compound, symmetry, theory, DOS within ~0.2 eV of EF [states/eV per atom]
Os2B3, "P6_3/mmc, hexagonal", r2SCAN, 0.145